Au₃Ag₂ (No. 139) by HSE06 → theoretical band-gap energy 0.00 eV
Na2AgF3 (Immm) by SevenNet-l3i5+D3(BJ) (machine-learned potential) → lowest ω_opt(Γ) (< 0 if imaginary) 76.20 cm-1
PtSe (No. 160), (0001) biaxial strain, ε = +1% by PET-OMAD-S (machine-learned potential) → lowest ω_opt(Γ) (< 0 if imaginary) 74.78 cm-1
In₂Au₃Sb₅ (No. 160) by rev-vdW-DF2 (remark: doubtful: it includes the strain energy of another functional's geometry) → formation energy 0.17 eV atom⁻¹
ordered Ti₂Mo₀.₅W₀.₅C₂ (No. 6), ε_biax = +1.5% in the (001) plane, all other strains zero by PBEsol → average DOS within approximately ±0.2 eV of the Fermi level 0.422 states/eV per atom, E_strained − E_unstrained 8.720 meV/atom, average in-plane stress (σxx + σyy)/2 (tensile > 0) 7.799 GPa
ordered Hf₀.₅Zr₀.₅Se₅ (No. 38) by rVV10 → maximum zone-centre phonon frequency ω_max of the modelled cell 282.1 cm-1, enthalpy of mixing ΔH_mix from the Cmcm end members ZrSe₅ and HfSe₅ 0.051 meV/atom
MgHfBi (No. 129) by HISS → average DOS within approximately ±0.2 eV of the Fermi level 0.239 states/eV per atom
Ge₂MgSe₂Te (No. 71) by r2SCAN (remark: without LO-TO splitting) → maximum zone-center phonon frequency (no LO-TO splitting) 243 cm-1
TaTi3S4Se4 (P3m1), on the lattice of TaMo3S4Se4 by rVV10 → mean NN distance 2.511 angstrom, avg. NN distance at the Ti site (6 neighbors) 2.483 angstrom
Ga2SiS (I-42d), +1% uniaxial strain along [100] by PBEsol → ε(0) 15.8
Ti₂SnSe₆ (No. 164) by HSE06+D3(BJ) → theoretical band-gap energy 0.22 eV
ordered Zn₀.₂₅Cd₀.₇₅S₀.₅Se₀.₅ (No. 8) by PBEsol → mean atomic volume 24.9 A^3/atom